HSE06 on r2SCAN+rVV10 geometries predicts that a bilayer of GaSe-type GaInSe2 (Se-Ga-In-Se from the bottom) in AbbA BccB stacking (atomic planes listed from the bottom, A/B/C for anions and a/b/c for cations) (remark: not checked against measurements) has a valence band edge vs. the vacuum level above the top surface (at 0.18 of the way along Γ→K) of -6.317 eV, a VBM weight on layer 1 from the bottom of 34 %, a VBM weight on layer 2 from the bottom of 66 %, a CBM energy at the Γ point referenced to the top-surface vacuum level of -4.464 eV, a fraction of the CBM state localized on layer 1 from the bottom of 72 % and a fraction of the CBM state localized on layer 2 from the bottom of 28 %.
rev-vdW-DF2 with spin-orbit coupling gives a 3-layer stack of α-In2Se3-type Ga2Se3 (fourfold side up) in AcBbA BaCcB CbAaC stacking (atomic planes listed from the bottom, A/B/C for anions and a/b/c for cations) (remark: not checked against measurements; rough, as the gap is nearly or fully closed) a top of the valence band at 0.29 of the distance from Γ to M referred to the vacuum level above of -4.104 eV, a VBM weight on layer 1 from the bottom of 100 %, a VBM weight on layer 2 from the bottom of 0.00 %, a VBM weight on layer 3 from the bottom of 0.00 %, a CBM energy at the Γ point referenced to the top-surface vacuum level of -4.170 eV and a fraction of the CBM state localized on layer 1 from the bottom of 100 %.